First-principles data

Crystal & Symmetry & Case & Functional & Remark & Result \\
\hline
oxidation of the silicon model compound SiH(SiH$_{3}$)$_{2}$–H at the Si–H bond with HO$_{2}$⁻ in water & - & 1 further explicit water, etchant at 1 mol/L, multistep oxidation & ωB97M-V/SMD//B3LYP-D4 & this method missed its lab check; with so few waters the separated reactants lie too high, so the etchant seems too reactive & electronic energy of the reactant complex relative to the separated reactants -27.0 kJ/mol; electronic energy of the first transition state relative to the separated reactants (Si-O forms) -29.2 kJ/mol; electronic energy of the intermediate relative to the separated reactants (adduct) -43.4 kJ/mol; electronic energy of the product complex relative to the separated reactants -464.6 kJ/mol \\
the aqueous cleavage of the Si-O bond of Si(CH3)(OH)2-OSiH3 (a cluster model of a low-k organosilicate) by NH2O⁻ & - & 3 further explicit waters, etchant at 1 mol/L, associative path & ωB97M-V/C-PCM//B3LYP-D4 & this method missed its lab check & Gibbs energy of the reactant complex relative to the separated reactants (25 °C) -31.3 kJ/mol; Gibbs energy of the first transition state relative to the separated reactants (Si-O forms, 25 °C) 19.1 kJ/mol; Gibbs energy of the intermediate relative to the separated reactants (adduct, 25 °C) 7.4 kJ/mol; Gibbs energy of the second transition state relative to the separated reactants (Si-O breaks, 25 °C) 26.8 kJ/mol; Gibbs energy of the product complex relative to the separated reactants (25 °C) -18.1 kJ/mol \\
non-crystalline InGaZnO$_{4}$ & - & Zn atom (bonded to 5 O; 3.13 Å from the defect) at an O vacancy holding one H (charge -1; as H on metal; the missing O was bonded to 1 In and 2 Zn; nearest metals Zn at 1.9 Å, In at 2.2 Å, Zn at 2.4 Å, Ga at 3.0 Å and Zn at 3.5 Å) & HSE06 on r²SCAN geometries & such values missed their lab check; a learned potential made the glass; metals trap two of the electrons, and in HSE06 such forms are almost never as stable as charge +1 & quadrupole coupling C_Q of ⁶⁷Zn -28.7 MHz \\
w-aluminum nitride & - & Al$_{\mathrm{N}}$, charge -1, spin 1/2, about Cs symmetry, nucleus: Al with 3 N at 1.87 to 1.91 Å and 1 Al at 2.27 Å, 2.27 Å from the atom with the most spin, mean of 2 alike & HSE06 & - & quadrupole coupling eQVzz/h of ²⁷Al 2.66 MHz; field-gradient asymmetry η 0.85; net spin on the atom (in its Voronoi cell) 0.158 electrons; net s spin on the atom (in its PAW sphere) 0.025 electrons; net p spin on the atom (in its PAW sphere) 0.052 electrons; net d spin on the atom (in its PAW sphere) 0.011 electrons \\
3C-silicon carbide & - & Zn$_{\mathrm{C}}$, 1 × 10^20 defects per cm^3, each with charge +1 and 3 unpaired electrons, no phonon scattering by free carriers & PBEsol (partly with r²SCAN force constants) + T-matrix and Boltzmann transport & the same calculation in r2SCAN missed its lab check on dopants that give free carriers; leaves out scattering by the defect's spin or reorientation; may not be converged in the phonon mesh; from a small supercell, whose images affect the defect strongly & lattice thermal conductivity at 300 K (with only the defect's mass change) 234 W/(m K) \\
free-standing rutile (P42/mnm) TiO$_{2}$(110) slab with 4 cation layers & - & 1:1 replacement of oxygen by NH, 2 per side in a 38 Å² (2×1) cell & r²SCAN+rVV10 & not checked against measurements; sensitive to the arrangement of H & magnitude of the difference between its faces' vacuum levels 0.00 eV; change in ionisation energy from the bare film (from the bulk band edge, mean of both faces) -1.63 eV \\
MoSi$_{2}$ (molybdenum disilicide) & I4/mmm & Ni$_{\mathrm{i}}$ & r2SCAN & - & Bader charge of Ni -2.28 e; magnetic moment of Ni 0.0 μB; relaxation volume 16.0 Å³; shortest Ni-Si distance 2.05 Å; shortest Ni-Mo distance 2.59 Å \\
reaction ZrCl(NH$_{2}$)(g) + e⁻ → Zr(NH$_{2}$)⁺(g) + Cl(g) + 2e⁻ & - & - & CCSD(T)//ωB97X-D3(BJ) & not checked against measurements; a ground state's spin is unsure & thermochemical threshold energy at 0 K 11.26 eV \\
[Cu(C$_{4}$H$_{4}$NO$_{2}$)(H$_{2}$O)$_{4}$]+ in water & - & square pyramidal, doublet, ligand bound by 1 amide N; ligand, in any protonation state: succinimidate & B3LYP-D4/C-PCM with no outer waters & - & highest harmonic wavenumber 3837 cm-1 \\
B solutes at the coherent Σ3 (112) twin, tilt axis [1-10], in bcc Mo & - & solute coverage 1.37 atoms/nm² & r2SCAN & this method missed its lab check & segregation energy from its most stable site in bulk Mo (negative if bound) (most stable site) -1.32 eV \\
gaseous WCl5(OEt) & - & name: pentachloro(ethoxo)tungsten & ωB97M-V without VV10//ωB97X-D3(BJ) & - & dipole moment 4.48 D \\
the aqueous cleavage of the Si-N bond of Si(NH2)-NH at a corner of the cage Si4(NH)6, whose other corners bear H (a cluster model of silicon nitride) by HF with H3O⁺ & - & 3 further explicit waters, etchant at 1 mol/L, its parts already together, direct path with no adduct & PBE0-D3(BJ)/SMD//B3LYP-D4 & this method missed its lab check & Gibbs energy of the reactant complex relative to the separated reactants (25 °C) -37.6 kJ/mol; Gibbs energy of the transition state relative to the separated reactants (Si-F forms, Si-N breaks and 2 H transfers, 25 °C) -17.5 kJ/mol; Gibbs energy of the product complex relative to the separated reactants (25 °C) -176.8 kJ/mol \\
a-In–Ga–Zn–O with cation ratio In:Ga:Zn = 10:1:1 & - & O atom (bonded to 4 In; 3.48 Å from the defect) at an O vacancy holding one H (charge +1; as H on metal; the missing O was bonded to 2 In and 1 Ga; nearest metals Ga at 2.0 Å, In at 2.4 Å, In at 2.7 Å, In at 3.1 Å and In at 3.3 Å) & LAK on r²SCAN geometries & such values missed their lab check; a learned potential made the glass & quadrupole coupling C_Q of ¹⁷O 2.64 MHz \\
OH-terminated amorphous Al$_{2}$O$_{3}$ (7.2 OH nm⁻²) & - & Si atom (bonded to O and 3 C) of intact adsorbed SiMe3(OH), adsorbed at a surface density of 0.90 × 10¹⁴ per cm² & HSE06 ΔSCF on r²SCAN+rVV10 geometries & not checked against measurements; one small patch, and a learned potential made the glass; the surface is metastable, as it has a lower form & core-level Si 2p3/2 binding-energy shift (relative to Si bonded to O and 3 C in gaseous SiMe3(OH)) 0.65 eV \\
the gas-phase dissociative electron attachment e⁻ + LaCl2I → LaClI + Cl⁻ & - & - & PBE0-D3(BJ)//ωB97X-D3(BJ) & not checked against measurements & thermochemical threshold energy at 0 K 1.70 eV \\
reaction SiC* → C* + Si* on Al-terminated γ-TiAl(110) & - & - & optB88-vdW//rev-vdW-DF2 & not checked against measurements & reaction energy (each species adsorbed separately) 0.53 eV \\
amorphous InGaO_x (In/Ga = 1/5) & - & Ga atom (bonded to 4 O; 3.15 Å from the defect) at an O vacancy (charge +2; the missing O was bonded to 2 In and 2 Ga; nearest metals Ga at 2.0 Å, In at 2.4 Å, In at 3.0 Å, Ga at 3.1 Å and In at 3.3 Å) & LAK on r²SCAN geometries & such values missed their lab check; a learned potential made the glass; includes a lasting rearrangement of the glass; the sign means little, as η is near 1 & quadrupole coupling C_Q of ⁷¹Ga 8.0 MHz \\
gaseous MgI2 & - & name: magnesium diiodide & B2GP-PLYP-D3(BJ)//ωB97X-D3(BJ) & - & vertical ionization energy 9.63 eV \\
pseudomorphic Si$_{0.5}$Ge$_{0.5}$(001)-2×1 on the Si lattice (−2.0% strain), with co-adsorbed H on sites surrounding the reaction site & - & reaction Cl* + H* → HCl(g) (recombinative desorption) at the two atoms of one dimer (Si-Cl and Si-H), 2.36 nm² supercell & RPBE//r²SCAN+rVV10 & not checked against measurements; one random arrangement of the alloy & reaction energy (to the separated products) 2.39 eV; reaction energy (to the adsorbed products, before desorption) 2.39 eV; desorption energy of the gaseous product 0.00 eV \\
Li4RhH4 & I4/m & r2SCAN structure & LAK + Boltzmann transport with a constant mean free path & the same calculation in r2SCAN missed its lab check & apparent carrier density from the size of the mean Hall coefficient at 295 K 1.73 ×10²² cm⁻³; Hall mobility at 295 K per nm of mean free path 1.73 cm²/(V s) \\
gas-phase Ga(CH$_{3}$)$_{3}$···AlH(CH$_{3}$)$_{2}$ adduct formed prior to ligand exchange to GaH(CH$_{3}$)$_{2}$ and Al(CH$_{3}$)$_{3}$ & - & total electron spin 0 & ωB97X-D3(BJ) & - & entropy at 298 K and 1 bar relative to the separated reactants -197.4 J/(mol K); Ga-Al distance (additional bond between the two reactants) 2.55 Å; Ga-Al Mayer bond order (additional bond between the two reactants) 0.22; Ga-C distance (additional bond between the two reactants) 2.19 Å; Ga-C Mayer bond order (additional bond between the two reactants) 0.52; total Hirshfeld charge on the first reactant's atoms 0.05 e \\
reaction Ru(EtCp)* → Ru(cyclo[C(CH2CH2)CHCHCHCH])* + H* on Ru(10-11) & - & - & RPBE//rev-vdW-DF2 & - & activation barrier from the adsorbed reactant 0.81 eV \\
the gas-phase dissociative ionization e⁻ + IrMe(CO)2 → IrMe(CO)⁺ + CO + 2 e⁻ & - & - & B2GP-PLYP-D3(BJ)//ωB97X-D3(BJ) & not checked against measurements & thermochemical threshold energy at 0 K 10.20 eV \\
reaction Mo((CH3)3CN)(N(CH3)2)* → Mo(N(CH3)2)* + (CH3)3CN* on Mo/N-terminated β-Mo2N(001) & - & - & rev-vdW-DF2 & this method missed its lab check; the program warned about an electronic state; a much lower path may exist; an earlier saddle may be higher & activation barrier from the adsorbed reactant 1.61 eV \\
wurtzite-type GaN & - & (0001) film, in-plane biaxial strain 0%, best (lowest) unconstrained path found for reversing P in 48 f.u. & r²SCAN+rVV10 & not checked against measurements & switching barrier 128.0 meV per formula unit \\
unsupported 8-cation-layer (110) slab cleaved from ferroelectric o-Hf$_{0.5}$Zr$_{0.5}$O$_{2}$ (Pca21) & - & c-axis polarization, alternating hafnium and zirconium planes, NH$_{3}$ uptake of 3 per 37 Å² per side & one-shot HSE06 on r²SCAN+rVV10 orbitals and geometries & this method missed its lab check; some molecules are loosely bound and turn easily; sensitive to the arrangement of H; the k-mesh can miss a band edge & ionisation energy (from the bulk band edge, mean of both faces) 6.18 eV \\
clean (111) surface of Rh & - & reaction Co(C5H5)(CO)* → Co(C5H5)* + CO* (further dissociation; following CoCp(CO)2 → Co(C5H5)(CO)* + CO*; the grafted Co is bonded to three Rh of the surface), 0.99 nm² supercell & r²SCAN+rVV10 & r2SCAN+rVV10's magnetism here may be an artefact & Co-C distance at the transition state (a bond that the reaction breaks) 2.48 Å; lower bound on the transition state's imaginary frequency 88 cm-1 \\
180° polarization domain wall on the (110) plane of orthorhombic ZrO$_{2}$ (space group No. 29, Pca2_1) & - & with the tetragonal pattern reversed and the polar layers in register & r2SCAN & not checked against measurements & wall energy 172.3 mJ/m²; barrier for the whole wall to move one step (with oxygen staying in its cation tetrahedron) 514.3 mJ/m²; change in polarization across the wall (with oxygen staying in its cation tetrahedron) 103.1 μC/cm² \\
the fourth transition state in the aqueous cleavage of the Si-O bond of SiF3-OSi(CH3)3 (a cluster model of a silylated oxide or low-k film) by water & - & 3 further explicit waters, in pure water, associative path; at this point: Si-O breaks & B3LYP-D4/C-PCM & - & Si-O distance (bond to the leaving group) 2.222 Å; magnitude of the imaginary frequency 116 cm-1 \\
adsorbed NH$_{2}$ on clean NiAl(110) & - & not dissociated, surface concentration 1.08E14 cm-2 & r²SCAN+rVV10 & - & shortest bond from adsorbate N to surface Ni 2.02 Å; shortest bond from adsorbate N to surface Al 1.91 Å; largest change in N-H bond length on adsorption -0.012 Å \\
cyclo[CH(SiCl3)CHCHCHCH] adsorbed on Ni/Si-terminated NiSi(010) (axes b < a < c) & - & - & r²SCAN+rVV10//rev-vdW-DF2 & the same calculation in rev-vdW-DF2 missed its lab check & adsorption energy (negative if bound) -2.69 eV; formation energy (against HCl(g), SiH4(g), CH4(g) and H2(g)) 1.39 eV \\
the aqueous cleavage of the Si-O bond of Si(OSiH3)(OH)F-OSiH3 (a cluster model of SiO2) by HF & - & 3 further explicit waters, etchant at 1 mol/L, associative path & LC-ωPBE-D3(BJ)/SMD//B3LYP-D4 & this method missed its lab check & Gibbs energy of the reactant complex relative to the separated reactants (25 °C) 21.2 kJ/mol; Gibbs energy of the first transition state relative to the separated reactants (Si-F forms and 2 H transfers, 25 °C) 47.6 kJ/mol; Gibbs energy of the first intermediate relative to the separated reactants (adduct, 25 °C) 27.1 kJ/mol; Gibbs energy of the second transition state relative to the separated reactants (H transfer, 25 °C) 37.0 kJ/mol; Gibbs energy of the second intermediate relative to the separated reactants (adduct, 25 °C) 38.2 kJ/mol; Gibbs energy of the third transition state relative to the separated reactants (Si-O breaks, 25 °C) 48.8 kJ/mol \\